- intermetallic PtAg$_3$Zn$_4$, (110)-oriented slab, slab thickness of about 8 Å: GAM work function 4.3 eV
- cubic Laves phase terbium dialuminide: PBEsol lattice constant a 7.774 Å [measured: a = 7.87 Å]
- intermetallic Ta$_5$Mo$_4$ [I4/mmm, #139], (1 1 0) facet, 6.8-Å-thick slab: PBEsol work function 4.8 eV
- HgTl$_2$SnI$_4$ (mercury thallium tin iodide) [C2/m, #12], I$_{i}^{×}$, 24-atom simulation cell: r2SCAN largest shift of a host atom 3.655 Å
- intermetallic Sc$_2$Fe$_3$Cu [P6$_3$/mmc, #194], (10-10) facet, 8.3-Å-thick slab: HSE06 (remark: doubtful: it includes the strain energy of another functional's geometry) surface energy 1.5 J/m2
- intermetallic Fe$_3$Pd$_5$ [Cmmm, #65], V$_{Fe}^{×}$ (next to 4 Fe and 8 Pd), Pd-rich environment, 32 atoms per supercell: PBEsol formation energy 1.2 eV
- intermetallic SrYPb$_6$ [Fm-3m, #225]: OFR2 volume 29 Å³/atom
- InGaNSb [Pmn2$_1$, #31], (1 0 0) facet, 5.7-Å-thick slab: PBEsol calculated band gap 0.6 eV
- chalcopyrite zinc silicon diarsenide, Co$_{Zn}$, 1/8 substitution: HLE16 calculated widest gap near the Fermi level 0.547 eV, calculated gap between filled and empty levels 0.547 eV [measured: undoped ZnSiAs2 (chalcopyrite, I-42d): band gap = 1.7 eV (298 K)]
- Ca$_2$RhN$_2$ (calcium rhodium nitride) [I4/mmm, #139], (0 0 1) facet, 6.1-Å-thick slab: optB88-vdW work function 2.7 eV
- RbScTe$_2$ (rubidium scandium telluride) [P6$_3$/mmc, #194], (11-20) facet, 6.4-Å-thick slab: HSE06 surface energy 0.4 J/m2
- La$_2$AsSb [P6$_3$/mmc, #194], (11-20) facet, 6.6-Å-thick slab: r2SCAN ionization potential 3.6 eV
- Mo$_{10}$Si$_5$P [C2, #5], Si$_{Mo}^{×}$ (6-fold site), 32-site supercell, all Δμ = 0 relative to the elemental phases: WC (remark: doubtful: it includes the strain energy of another functional's geometry) formation energy 0.5 eV
- CsRbHOCl [Cm], (010) surface, 8.6 Å film: r2SCAN+D4 calculated band gap 3.4 eV
- SnGeSSe [P2$_1$/m, #11]: MS2 (remark: doubtful: it includes the strain energy of another functional's geometry) formation energy -0.3 eV/atom
- intermetallic PdNi$_5$ [P-62m, #189]: LDA density of states within about 0.2 eV of the Fermi level 1.971 states/eV per atom, spin polarisation near the Fermi level -83.39 %, largest spin moment on one atom 0.667 μB